Computed values

[HSE06-D3(BJ)//r²SCAN+rVV10] Si(100)-(2×1), with one Cl on each dimer atom, etch step (*Si)GeCl3 + Cl(g) → *Si• + GeCl4(g) (Cl• breaking the last Ge-Si back bond, from the Ge side; once the site has reacted with 2 Cl2; Ge in place of the reacting Si atom), 1.18 nm² cell (remark: not checked against measurements; includes the strain of a crowded layer; without the halogen atom's spin-orbit coupling): reactant adsorption energy before reaction (negative means binding) = -0.31 eV, reaction energy ΔE = E(separated products) − E(separated reactants) = -3.53 eV
[DD-PBE0] oxygen interstitial defect in amorphous In-Ga-Zn oxide of metal composition In:Ga:Zn = 1:4:1, at a site where it rests at charge 0 as a peroxide ion, with O bonded to Ga at 1.84 Å, Zn at 2.04 Å, and O bonded to In at 2.22 Å, Ga at 2.28 Å (remark: a learned potential made the glass; not checked against measurements, and a related check on crystals missed; one site in one model; includes a lasting rearrangement of the glass): E_CBM - E(0/2-) = 2.05 eV, E(0/2-) - E_VBM = 1.86 eV
[RPBE//rev-vdW-DF2] SiCl2SiCl3 adsorbed on Si-terminated CoSi2(111) precovered with 2.7 Co per nm², 1.12 nm² cell (remark: the same calculation in rev-vdW-DF2 missed its lab check on clean surfaces; an adsorbate has partly split): formation energy relative to HCl(g), SiH4(g) and H2(g) = -4.26 eV, change in adsorbate binding energy from the clean surface (positive = weakened, negative = strengthened) = -0.89 eV
[r²SCAN ΔSCF on r²SCAN+rVV10 geometries] non-crystalline SiO2 carrying 4.1 OH per nm² of surface, F atom (bonded to B; accepting 2 H bonds from O) of intact adsorbed BF3, surface concentration Γ = 0.69 nm⁻² (remark: its lab check passed, but had no case like this; one small patch, and a learned potential made the glass; the surface is metastable, as it has a lower form; at best metastable, as a reacted form is lower): EB(F 1s) (adsorbate-free surface E_vac = 0, calibrated to one experimental line) = 692.41 eV
[optB88-vdW//rev-vdW-DF2] C6H6(ads) layer on hex-MoSi2(10-11) (Si-term.), cell cross-section 1.07 nm^2 (remark: not checked against measurements; the surface itself rearranges; at best metastable in rev-vdW-DF2; a forced packing, past saturation): ΔE_ads per adsorbate (mean, 3.7 nm^-2, negative = exothermic) = 0.46 eV
[B3LYP-D4/C-PCM] the aqueous cleavage of the Si-N bond of Si(NH2)3-NHSi(CH3)3 (a cluster model of SiCN) by HF, 3 further explicit waters, etchant at 1 mol/L, associative path (remark: this method missed its lab check; probably overstates the barrier, as another protonated group would leave first; ωB97M-V's Si-N barriers are far below those from measured etch rates): ΔG(lower → upper point) at T = 25 °C using the barrier-determining pair from ωB97M-V = 44.3 kJ/mol
[TASK on r²SCAN geometries] heavily doped SiGe (F-43m) with 0.926% substitution of Ge by Sn ([Sn] = 2.2×10²⁰ cm⁻³), non-SOC calculation, ordered alloy host at its undoped r2SCAN lattice constants, periodic neutral impurity array (remark: not checked against measurements): dopant-induced VB edge shift (host-core reference) = 0.008 eV, fraction of spectral weight preserved at the valence band edge = 100 %, projection of the VBM state onto Sn = 0.9 %, energy shift of the bottom of the conduction band on doping, with the cores of the host atoms lined up = 0.000 eV, retained spectral weight at the conduction band minimum (CBM) = 100 %, Sn-projected weight of the conduction-band edge = 0.5 %
[harmonic transition-state theory on optB88-vdW//rev-vdW-DF2] cyclo[C(C)CCHCHCHCH](ads) → CCHCHCHCHCC(ads) on Ru(10-15) (remark: the same calculation in rev-vdW-DF2 missed its lab check on barriers): log10 of the forward rate constant in s⁻¹ at 200 °C = 4.4, log10 of the forward rate constant in s⁻¹ at 300 °C = 6.0, log10 of the forward rate constant in s⁻¹ at 400 °C = 7.1, decadic logarithm of the backward rate coefficient in s⁻¹ at 300 °C = 7.9
[rev-vdW-DF2] clean Mo(110), ordered monolayer of the phosphonic acid C18H39O3P (R-PO(OH)2 → RPO3H* + ½ H2, R = octadecyl), 3.58 molecules/nm², 1 per cell: number of gauche defects in the chains = 0 per cell, mean molecule–substrate bond count = 3 per molecule, mean bonding distance between oxygen in the molecule and molybdenum in the surface = 2.24 angstrom
[r²SCAN+rVV10] polar orthorhombic Hf0.5Zr0.5O2 (space group 29) with cation-site Sc at 6.25% and compensating O vacancies on 1.56% of the O sublattice, Hf15Zr15Sc2O63 SQS (one configuration), (111) film strained biaxially by +3%, collective polarization reversal with role reversal of polar and spacer layers (remark: not checked against measurements): E_reversed − E_initial (dopants fixed in place) = -0.2 meV per formula unit, spontaneous polarization Ps (half the switched charge along c) = 39.3 μC cm⁻², spontaneous polarization along the film normal = 22.1 μC cm⁻²
[r²SCAN molecular dynamics] initially bare TiN(100), then modified (N replaced by 3 Cl: 1.4 per nm²), recoil ejection of Cl from the surface, kick along the outward normal to the Cl atom, which has 4 Cl-Ti bonds to the surface and lies 0.95 Å below the highest atom, 0.71 nm² cell at 0 K (remark: not checked against measurements; the fragment may still share charge with the slab where its flight was stopped): recoil ejection threshold = 4.71 eV, threshold recoil energy / frozen-atom removal energy = 1.03
[CCSD(T)//PBE0-D3(BJ)] gas-phase reaction InCl2(NHMe) → InHCl2 + HN=CH2 (remark: not checked against measurements): one-step enthalpy of the transition state relative to the reactants at 298 K = 166.2 kJ/mol
[scalar-relativistic PBE0] Li + Li system (two neutral atoms in free space), lowest-lying state found, measured from the free-atom dissociation limit (remark: not checked against measurements): pair interaction energy at an interatomic distance of 1.2 Å = 3.959 eV, pair interaction energy at an interatomic distance of 1.3 Å = 3.154 eV, pair interaction energy at an interatomic distance of 1.4 Å = 2.436 eV, pair interaction energy at an interatomic distance of 1.5 Å = 1.814 eV, pair interaction energy at an interatomic distance of 1.6 Å = 1.275 eV, pair interaction energy at an interatomic distance of 1.8 Å = 0.421 eV
[DFT (r2SCAN)] oxygen interstitial (O_i) in amorphous In-Zn oxide with In:Zn = 1:3, charge -2, as an oxide ion, with O bonded to Zn at 2.08 Å, In at 2.11 Å, In at 2.12 Å, In at 2.17 Å (remark: a learned potential made the glass): highest harmonic vibrational frequency of the defect atoms (host fixed) = 546 1/cm, Bader charge of that O = -1.29 e
[r²SCAN+rVV10 on rescaled rev-vdW-DF2 geometries] Sb in place of one Si atom 1.5 Å below the Si-terminated IrSi(011) surface, axes b < a < c (remark: the same calculation in rev-vdW-DF2 missed its lab check on pure metals; metastable, as the impurity lies lower away from the site; reference state: a whole plane shifted sideways, so it may depend on the slab's size): segregation energy relative to the equivalent site 4.5 Å below the surface (negative if this site is favored) = 0.16 eV
[DFT (LDA)] layered hexagonal (held flat) AlN with Ca on 8.33% of the cation sites and Ge on 8.33% of the cation sites, stress-free, one quasi-random Al40Ca4Ge4N48 cell (remark: not checked against measurements): E − Ewz = 205.9 meV per formula unit
[r²SCAN+rVV10] non-crystalline Al2O3 with 7.2 surface OH groups per square nanometer, reaction O-H* + MoCl5 → O-MoCl4* + HCl at a full inhibitor layer of benzotriazole (bound by benzotriazole + OH* → C6H4N3* + H2O; 3.6 per nm²), simulation cell cross-section 1.11 nm² (remark: not checked against measurements; a structure isn't fully relaxed; from a constrained structure, not a true saddle; one patch of a glass that a learned potential made; the slab has a lower form): saddle-point energy relative to the isolated reactants = 3.30 eV, Ea from the adsorbed state = 3.90 eV, shift of the transition-state energy by the inhibitor, inhibited less uninhibited surface, each at its best site = 4.61 eV
[a collision-limit estimate on PBE0-D3(BJ)] the gas-phase reaction CoCl(CO)4 → Co(CO)4 + Cl (remark: not checked against measurements; a ground state's spin is unsure): log10 of an upper bound on the high-pressure rate constant in s⁻¹ at 200 °C = -8.9, log10 of an upper bound on the high-pressure rate constant in s⁻¹ at 300 °C = -4.3, log10 of an upper bound on the high-pressure rate constant in s⁻¹ at 400 °C = -1.1
[rev-vdW-DF2] parallel-stacked bilayer MoS2 in AbA BcB registry, layers pressed together at 8 GPa, registry given from bottom to top, anions as capital letters (remark: not checked against measurements; sensitive to the choice of valence shells): perpendicular distance between facing atomic planes of neighbouring layers = 2.530 angstrom
[r²SCAN molecular dynamics] bare Cu(100), recoil ejection of Cu from the surface, kick along the outward normal to the Cu atom, which has 8 Cu-Cu bonds to the surface and is outermost, 1.01 nm² cell at 0 K, one trajectory after a recoil of 5.133 eV (remark: may be off, as the trajectory didn't conserve energy well): magnetization integrated over the atomic spheres of the Cu at 14.52 fs = 0.00 Bohr magnetons, magnetization integrated over the atomic spheres of the Cu at 26.84 fs = 0.00 Bohr magnetons, magnetization integrated over the atomic spheres of the Cu at 43.21 fs = 0.00 Bohr magnetons, magnetization integrated over the atomic spheres of the Cu at 61.96 fs = 0.00 Bohr magnetons, magnetization integrated over the atomic spheres of the Cu at 80.26 fs = 0.00 Bohr magnetons, magnetization integrated over the atomic spheres of the Cu at 106.56 fs = 0.00 Bohr magnetons
[ωB97M-V//ωB97X-D3(BJ)] gas-phase dissociation FeCp(SiH3)(CO)⁺ (rearranged) → Fe(SiH3)(CO)⁺ + Cp (remark: not checked against measurements; a ground state's spin is unsure; spin-contaminated): dissociation energy D_0 = 3.87 eV
[hybrid DFT (HSE06)] ferroelectric LiNbO3 [R3c, rhombohedral], N_O center (remark: a further charge may be stable; not checked against measurements): most positive stable charge state = 5 e, lowest charge state that is stable = -1 e
[transition-state theory on HSE06-D3(BJ)//r²SCAN+rVV10] native oxide of tungsten, modeled as amorphous WO3 with 4.1 OH per nm², reaction O-H* + Hf(NEtMe)4 → O-Hf(NEtMe)3* + HNEtMe (Hf(NEtMe)4 = tetrakis(ethylmethylamido)hafnium), cell footprint 1.46 nm², gas pressure set to 10 Pa (remark: r2SCAN+rVV10 missed its lab check on sticking probabilities; an upper limit; no saddle was found; one patch of a glass that a learned potential made): log10 of the reactive sticking coefficient at 250 °C = 0.0
[r²SCAN-D4//ωB97X-D3(BJ)] gas-phase dissociative ionization e⁻ + SiMe(OSiH3) → Si(OSiH3)⁺ + CH3 + 2 e⁻ (remark: not checked against measurements): thermochemical threshold at 0 K = 9.35 eV